Relaxed structures from a DFT study of the reaction Co(CO)3(NO)* → Co(CO)3* + NO* on Si-terminated CoSi2(111) precovered with 5.4 I per nm²

They can include metastable forms and reference structures, such as a clean host or a free molecule. Learned potentials proposed many of the starting structures, and made any amorphous part.

A slab (Co36I6Si72), relaxed in rev-vdW-DF2 with the first 54 atoms held:
114
Lattice="11.3475 0 0 -5.6737 9.8272 0 0 0 30" pbc="T T F"
Si 0 2.184 6
Si 3.783 2.184 6
Si 7.565 2.184 6
Si -1.891 5.46 6
Si 1.891 5.46 6
Si 5.674 5.46 6
Si -3.782 8.735 6
Si 0 8.735 6
Si 3.783 8.735 6
Co 1.891 1.092 6.772
Co 5.674 1.092 6.772
Co 9.456 1.092 6.772
Co 0 4.368 6.772
Co 3.783 4.368 6.772
Co 7.565 4.368 6.772
Co -1.891 7.643 6.772
Co 1.891 7.643 6.772
Co 5.674 7.643 6.772
Si 0 0 7.544
Si 3.783 0 7.544
Si 7.565 0 7.544
Si -1.891 3.276 7.544
Si 1.891 3.276 7.544
Si 5.674 3.276 7.544
Si -3.783 6.552 7.544
Si 0 6.552 7.544
Si 3.783 6.552 7.544
Si 1.891 1.092 9.088
Si 5.674 1.092 9.088
Si 9.456 1.092 9.088
Si 0 4.368 9.088
Si 3.783 4.368 9.088
Si 7.565 4.368 9.088
Si -1.891 7.643 9.088
Si 1.891 7.643 9.088
Si 5.674 7.643 9.088
Co 0 0 9.861
Co 3.783 0 9.861
Co 7.565 0 9.861
Co -1.891 3.276 9.861
Co 1.891 3.276 9.861
Co 5.674 3.276 9.861
Co -3.783 6.552 9.861
Co 0 6.552 9.861
Co 3.783 6.552 9.861
Si 0 2.184 10.633
Si 3.783 2.184 10.633
Si 7.565 2.184 10.633
Si -1.891 5.46 10.633
Si 1.891 5.46 10.633
Si 5.674 5.46 10.633
Si -3.782 8.735 10.633
Si 0 8.735 10.633
Si 3.783 8.735 10.633
Si 0.015 0.011 12.173
Si 3.783 0.02 12.174
Si 7.55 0.01 12.172
Si -1.89 3.283 12.183
Si 1.9 3.278 12.172
Si 5.666 3.277 12.172
Si -0.002 6.54 12.184
Si 3.782 6.536 12.172
Si 7.567 6.54 12.184
Co -3.765 8.74 12.945
Co -0.015 8.739 12.947
Co 3.783 8.74 12.886
Co 0.012 2.195 12.953
Co 3.783 2.198 12.997
Co 7.555 2.193 12.954
Co 1.897 5.444 12.969
Co 5.669 5.444 12.969
Co -1.891 5.454 12.989
Si 1.89 1.093 13.714
Si 5.671 1.093 13.714
Si 9.456 1.099 13.669
Si 0.004 4.369 13.745
Si 7.557 4.37 13.743
Si -1.894 7.641 13.729
Si 1.893 7.649 13.657
Si 5.67 7.649 13.656
Si 3.781 4.375 13.758
Si 3.771 8.759 15.134
Si -0.003 2.169 15.228
Si 7.546 2.169 15.229
Si 1.908 5.5 15.245
Si 5.634 5.5 15.246
Si -3.806 8.757 15.215
Si 0.002 8.758 15.217
Si 3.771 2.225 15.271
Si -1.901 5.461 15.272
Co 9.445 1.097 15.998
Co 1.889 7.674 15.961
Co 5.653 7.674 15.961
Co 1.88 1.066 16.076
Co 5.66 1.067 16.077
Co -0.002 4.352 16.116
Co 7.542 4.351 16.113
Co -1.904 7.608 16.088
Co 3.77 4.389 16.192
Si -1.904 9.816 16.522
Si 9.443 3.199 16.576
Si 1.877 3.263 16.577
Si 5.663 3.264 16.577
Si 0.06 6.609 16.594
Si 7.482 6.608 16.593
Si 1.956 9.782 16.628
Si 5.584 9.781 16.626
Si 3.771 6.707 16.673
I 1.661 1.66 18.696
I 5.876 1.663 18.695
I -0.019 5.042 18.711
I 7.555 5.04 18.707
I -1.901 8.346 18.668
I 3.767 5.137 18.769
